Simulation summary

Calculations on the (10-11) surface of Sc3Zr2N4 (R-3m) (5.5 Å film) with r2SCAN+SOC yield a density of states within about 0.2 eV of the Fermi level of 0.599 states/eV per atom.